First-principles data

BaSbAs [P3m1], (11-20) surface, 9.6 Å film by rev-vdW-DF2 -> E_vac − E_F 3.52 eV
(101)-oriented tetragonal Hf5RhSb2 surface [I4/mcm], 12.2 Å thick layer by PBEsol -> E_vac − E_F 3.83 eV
SiAs2, neutral As-site vacancy (VAs) (site 3 of 4) in a sheet, 48 atoms/cell by PBEsol -> calculated width of the largest electronic gap close to E_F 0.703 eV, calculated ε(lowest unoccupied) − ε(highest occupied) 0.000 eV
(100)-oriented tetragonal ordered ZrIn0.5Al0.5 surface [I-4m2], 10.4 Å thick layer by r2SCAN -> average nearest-neighbor distance 2.918 angstrom, separation of the film's two opposite outermost atomic planes 8.598 angstrom, shortest nearest-neighbor distance 2.843 angstrom
(11-20)-oriented hexagonal LuCuSi surface [P63/mmc], 4.1 Å thick layer by r2SCAN -> ionization potential (IP) 4.13 eV
SnO2 [C2/m] by LDA (remark: doubtful: it includes the strain energy of another functional's geometry) -> enthalpy of formation -1.79 eV atom⁻¹ [observed: SnO2 (rutile, P42/mnm): formation enthalpy = -138.8 kcal/mol]
Mg3Ir2Cu [Cmmm] by PBEsol -> average volume per atom 14.7 Å3/atom
FePt2 [I4/mmm] by r2SCAN -> net magnetization 1.31 μB/atom
tetragonal LaScZn2 [P4/mmm] by r2SCAN+SOC -> mean density of states in a window of roughly ±0.2 eV centred on E_F 0.988 states/eV per atom, average v_F 2.780 10⁵ m/s
orthorhombic CaYAuSeTe2 [Cmcm], Hg atom occupying an Au lattice site (HgAu), 1/6 substitution by r2SCAN -> lattice constant a 4.284 angstrom, b-axis length 14.45 angstrom, unit-cell edge length c 10.72 angstrom, mean dopant-site bond length (CN = 4) 2.863 angstrom, relative change in mean atomic volume 0.972 %
monoclinic In3GaAl3P7 [Cm], neutral P-site vacancy (VP) (site 1 of 7), 42 atoms/cell by r2SCAN+D3(BJ) (remark: doubtful) -> total spin magnetic moment of the cell 1 μ_B
CdZn3Te4 [P-4m2], Cl substituting for Te (next to 2 Cd and 2 Zn), 1 in 16 by r2SCAN -> calculated width of the largest electronic gap close to E_F 1.118 eV, calculated ε(lowest unoccupied) − ε(highest occupied) 0.000 eV
(001)-oriented tetragonal Fe4Al3 surface [I4/mmm], 9.8 Å thick layer by HSE06 (remark: doubtful) -> E_vac − E_F 3.70 eV
(010)-oriented monoclinic ordered Hg0.5Zn0.5Se surface [Cm], 10.3 Å thick layer by r2SCAN -> ionization potential (IP) 5.71 eV
Hf2Ti3Rh [R-3m], Co substituting for Rh, 1 in 4 by HSE06 -> ΔE_sub 1.94 eV
(10-10)-oriented trigonal SrSiV2O8 surface [P-3], 13.8 Å thick layer by PBEsol -> calculated smallest valence-to-conduction band gap at the same k-point 2.767 eV